C3Se2Cl4 in P2_1/m / r²SCAN with spin–orbit coupling / hole-band spin splitting 0.00 meV / valence-band spin-splitting strength α_v 0.00 eV Å / conduction-electron spin splitting 0.00 meV / conduction-band spin-splitting coefficient α 0.00 eV Å
AgNbBr6 in R-3 / r²SCAN with spin–orbit coupling / hole-band spin splitting 0.00 meV / valence-band spin-splitting strength α_v 0.00 eV Å / conduction-electron spin splitting 0.00 meV / conduction-band spin-splitting coefficient α 0.00 eV Å
Ba2Si in Pnma / r²SCAN with spin–orbit coupling / hole-band spin splitting 0.00 meV / valence-band spin-splitting strength α_v 0.00 eV Å / conduction-electron spin splitting 0.00 meV / conduction-band spin-splitting coefficient α 0.00 eV Å
C30H14F10 in P-1 / r²SCAN with spin–orbit coupling / hole-band spin splitting 0.00 meV / valence-band spin-splitting strength α_v 0.00 eV Å / conduction-electron spin splitting 0.00 meV / conduction-band spin-splitting coefficient α 0.00 eV Å
SrAg2ZrF8 in Pmmm / r²SCAN with spin–orbit coupling / hole-band spin splitting 0.00 meV / valence-band spin-splitting strength α_v 0.00 eV Å / conduction-electron spin splitting 0.00 meV / conduction-band spin-splitting coefficient α 0.00 eV Å
brucite magnesium hydroxide / r²SCAN with spin–orbit coupling / hole-band spin splitting 0.00 meV / valence-band spin-splitting strength α_v 0.00 eV Å / conduction-electron spin splitting 0.00 meV / conduction-band spin-splitting coefficient α 0.00 eV Å
RbTl2CdCl5 in Immm / r²SCAN with spin–orbit coupling / hole-band spin splitting 0.00 meV / valence-band spin-splitting strength α_v 0.00 eV Å / conduction-electron spin splitting 0.00 meV / conduction-band spin-splitting coefficient α 0.00 eV Å
C17H12FNO in P-1 / r²SCAN with spin–orbit coupling / hole-band spin splitting 0.00 meV / valence-band spin-splitting strength α_v 0.00 eV Å / conduction-electron spin splitting 0.00 meV / conduction-band spin-splitting coefficient α 0.00 eV Å
Pb4Y3BiO14 in R-3m / r²SCAN with spin–orbit coupling / hole-band spin splitting 0.00 meV / valence-band spin-splitting strength α_v 0.00 eV Å / conduction-electron spin splitting 0.00 meV / conduction-band spin-splitting coefficient α 0.00 eV Å
NaLi2CoH6 in P-3m1 / r²SCAN with spin–orbit coupling / hole-band spin splitting 0.00 meV / valence-band spin-splitting strength α_v 0.00 eV Å / conduction-electron spin splitting 0.00 meV / conduction-band spin-splitting coefficient α 0.00 eV Å
PbC4N6 in Pnma / r²SCAN with spin–orbit coupling / hole-band spin splitting 0.00 meV / valence-band spin-splitting strength α_v 0.00 eV Å / conduction-electron spin splitting 0.00 meV / conduction-band spin-splitting coefficient α 0.00 eV Å
C12H17NS2 in P2_1 / r²SCAN with spin–orbit coupling / hole-band spin splitting 0.00 meV / conduction-electron spin splitting 0.00 meV
CsKGeSeS2 in C2/m / r²SCAN with spin–orbit coupling / hole-band spin splitting 0.00 meV / valence-band spin-splitting strength α_v 0.00 eV Å / conduction-electron spin splitting 0.00 meV / conduction-band spin-splitting coefficient α 0.00 eV Å
Mg3In2F8 in C2/m / r²SCAN with spin–orbit coupling / hole-band spin splitting 0.00 meV / valence-band spin-splitting strength α_v 0.00 eV Å / conduction-electron spin splitting 0.00 meV / conduction-band spin-splitting coefficient α 0.00 eV Å
zinc aluminum telluride in Fd-3m / r²SCAN with spin–orbit coupling / hole-band spin splitting 0.00 meV / valence-band spin-splitting strength α_v 0.00 eV Å / conduction-electron spin splitting 0.00 meV / conduction-band spin-splitting coefficient α 0.00 eV Å
C19H10O3 in P-1 / r²SCAN with spin–orbit coupling / hole-band spin splitting 0.00 meV / valence-band spin-splitting strength α_v 0.00 eV Å / conduction-electron spin splitting 0.00 meV / conduction-band spin-splitting coefficient α 0.00 eV Å
silica in Cmcm / r²SCAN with spin–orbit coupling / hole-band spin splitting 0.00 meV / valence-band spin-splitting strength α_v 0.00 eV Å / conduction-electron spin splitting 0.00 meV / conduction-band spin-splitting coefficient α 0.00 eV Å
C8H7ClO in P2_12_12_1 / r²SCAN with spin–orbit coupling / hole-band spin splitting 0.00 meV / conduction-electron spin splitting 0.00 meV
KLiTiO3 in Cmcm / r²SCAN with spin–orbit coupling / hole-band spin splitting 0.00 meV / valence-band spin-splitting strength α_v 0.00 eV Å / conduction-electron spin splitting 0.00 meV / conduction-band spin-splitting coefficient α 0.00 eV Å
Ca2TiO4 in Pnma / r²SCAN with spin–orbit coupling / hole-band spin splitting 0.00 meV / valence-band spin-splitting strength α_v 0.00 eV Å / conduction-electron spin splitting 0.00 meV / conduction-band spin-splitting coefficient α 0.00 eV Å
Sr2ZnTeS5 in Cmc2_1 / r²SCAN with spin–orbit coupling / hole-band spin splitting 3 meV / conduction-electron spin splitting 10 meV / conduction-band spin-splitting coefficient α 0.38 eV Å
C6H9N3S3 in P6_3/m / r²SCAN with spin–orbit coupling / hole-band spin splitting 0.00 meV / valence-band spin-splitting strength α_v 0.00 eV Å / conduction-electron spin splitting 0.00 meV / conduction-band spin-splitting coefficient α 0.00 eV Å
CdGe5Br12 in C2/m / r²SCAN with spin–orbit coupling / hole-band spin splitting 0.00 meV / valence-band spin-splitting strength α_v 0.00 eV Å / conduction-electron spin splitting 0.00 meV / conduction-band spin-splitting coefficient α 0.00 eV Å
Sr2Ca2Bi2Se in I4/mmm / r²SCAN with spin–orbit coupling / hole-band spin splitting 0.00 meV / valence-band spin-splitting strength α_v 0.00 eV Å / conduction-electron spin splitting 0.00 meV / conduction-band spin-splitting coefficient α 0.00 eV Å